Calculated properties

| Compound | Space group | System | Theory | Remark | Result |
|---|---|---|---|---|---|
| ruthenium aluminide (RuAl) | Pm-3m | substitutional Cr on the Ru sublattice at an anti-phase boundary on (110), with a shift of 1/2[1-11], after sliding sideways from the ideal structure | r²SCAN | - | local magnetic moment on Cr in the site adjacent to the fault plane 2.87 μB; μ(Cr) far from the fault 3.12 μB |
| encounter complex for gas-phase conversion of NbI$_{5}$ and AlH(CH$_{3}$)$_{2}$ into NbHI$_{4}$ and Al(CH$_{3}$)$_{2}$I by ligand exchange | - | singlet | PBE0-D3(BJ)//ωB97X-D3(BJ) | not checked against measurements | enthalpy change from the free reactants at 298 K -37.3 kJ mol⁻¹ |
| WC | P-6m2 | randomly placed S atoms on C sites, 2.9 per 100 lattice sites, or 6% of the C sites | r²SCAN on PBEsol geometries | - | approximate W share of the projected DOS at the Fermi level 99 %; approximate C share of the projected DOS at the Fermi level 1 %; approximate S share of the projected DOS at the Fermi level 0.0 % |
| zinc oxide (ZnO) | - | N$_{i}$, net spin 2 μB at charge +1 and 1 μB at charge 0 | HISS | - | configuration coordinate displacement ΔQ for the +1/0 transition 2.61 amu^½ Å; maximum atomic displacement between charge states +1 and 0 0.16 Å |
| beta-copper(II) selenide | - | r2SCAN structure, axes a < b < c | r²SCAN + Boltzmann transport with a constant mean free path | this method missed its lab check; so anisotropic that a polycrystal's value can lie far from the mean | Hall carrier concentration n$_{H}$ at 295 K (from the magnitude of the mean R$_{H}$) 1.10 ×10²² cm⁻³; ratio of Hall mobility to mean free path (in nm) at 295 K 2.32 cm²/(V s) |
| PH$_{3}$ on fluorinated α-Al$_{2}$O$_{3}$(0001) with 15.3 bridging F/nm² | - | coverage 0.73 per nm², intact | HSE06-D3//r²SCAN+rVV10 | not checked against measurements | adsorption energy E$_{ads}$ (negative = exothermic) -0.21 eV |
| Pt(111) (clean surface) | - | reaction MoO2Cl2 → MoO2Cl* + Cl* at a full inhibitor layer of (dimethylamino)trimethylsilane (bound by SiMe3(NMe2) → SiC5H14N* + ½ H2; 1.8 per nm²), less one molecule per cell,, 1.67 nm² cell, gas at 10 Pa | transition-state theory on rev-vdW-DF2//r²SCAN+rVV10 | not checked against measurements; an unconfirmed saddle; the product can fall back, so it assumes a further step that takes 1 s; with estimated vibrations | log10(r$_{net}$ / s⁻¹) per site at 250 °C, competing reactions neglected 2.9; log10(r$_{net}$ / s⁻¹) per site at 400 °C, competing reactions neglected -0.7; log10(r$_{net}$ / s⁻¹) per site at 550 °C, competing reactions neglected -2.9 |
| α-cristobalite SiO$_{2}$ (101) with silanol number α$_{OH}$ = 4.9 nm⁻² (single silanols) | - | B atom (in B2H5; bonded to 3 H and B, and to O of the surface) of the adsorbed product of the step O-H* + B2H6 → O-B2H5* + H2, coverage 0.61 per nm² | r²SCAN on r²SCAN+rVV10 geometries | the product may have lower forms | Q$_{Bader}$ of B (ground state) 2.04 e; Bader charge on core-ionised B, counting the hole's positive charge 0.71 e; ΔN$_{Bader}$ of the adsorbate (core-hole state minus ground state, overestimates charge transfer) 0.42 |
| β-Si$_{3}$N$_{4}$(0001) surface bearing 6.0 OH and 6.0 NH per square nanometer | - | ordered monolayer of the silanetriol C6H8O3Si (O-H* + R-Si(OH)3 → O-Si(OH)2R* + H2O, R = phenyl), 4 molecules per nm², 2 per cell | optB88-vdW on rev-vdW-DF2 geometries | this kind of calculation missed its lab check; such changes were mostly too negative; the silanes aren't cross-linked | surface-dipole contribution to the work function change on coating (vacuum-level step, no band bending) -2.53 eV |
| cyclo[C(CHCH$_{3}$)CHCHCHCH] adsorbate on the Si-terminated IrSi(011) facet (axes b < a < c) | - | - | r²SCAN+rVV10//rev-vdW-DF2 | the same calculation in rev-vdW-DF2 missed its lab check on binding energies | ΔG$_{ads}$ (harmonic approximation, 200 °C, 10 Pa) -1.16 eV; ΔG$_{ads}$ (harmonic approximation, 300 °C, 10 Pa) -0.85 eV; ΔG$_{ads}$ (harmonic approximation, 400 °C, 10 Pa) -0.55 eV |
| bare Ru(0001) | - | RuO4 adsorbed on a full inhibitor layer of HCOOH (bound by HCOOH → CHO2* + ½ H2; 7.6 per nm²), 1.57 nm² cell, gas at 10 Pa | transition-state theory on optB88-vdW//r²SCAN+rVV10 | not checked against measurements; with estimated vibrations | log10(θ) at adsorption-desorption equilibrium for the intact molecule, 250 °C, reactions ignored -1.6 |
| the reaction HCHO* → HCO* + H* on Al/Ni-terminated NiAl(110) | - | - | optB88-vdW//rev-vdW-DF2 | the same calculation in rev-vdW-DF2 missed its lab check | energy barrier for the surface reaction from the adsorbed initial state 0.84 eV; apparent activation barrier, referenced to the gas-phase reactant -0.42 eV |